- OH-terminated α-cristobalite SiO2(101) with 4.9 single Si-OH groups per nm², band of the O-H stretch of weakly hydrogen-bonded OH bonded to Si (the higher in wavenumber of 2 such; 2 modes per cell) at the reacting site before the step O-HfCl3* + glycol → O-HfCl2(OCH2CH2OH)* + HCl (earlier: HfCl4 binds at O-H and loses Cl as HCl), supercell cross-section 1.6 nm²: r2SCAN+rVV10 (remark: such values missed their lab check in r2SCAN+rVV10) harmonic wave number of the lowest-energy mode in the band 3776 1/cm, maximum harmonic wavenumber among the band's modes 3783 1/cm